Simulation summary

At the HSE06 level, the Oᵢ–Oᵢ center in monoclinic HfO₂ (No. 14) (charge -1, spin 1/2, about C1 symmetry, nucleus: Hf with 7 O at 2.05 to 2.25 Å, 3.02 Å from the atom with the most spin) (remark: this charge is never the stable one; the isotropic part lacks core polarization) shows a principal component of A(¹⁷⁷Hf) with the smallest absolute value of -10.7 MHz, a ¹⁷⁷Hf principal hyperfine coupling constant (middle by magnitude) of -11.3 MHz and a principal component of A(¹⁷⁷Hf) with the largest absolute value of -12.2 MHz.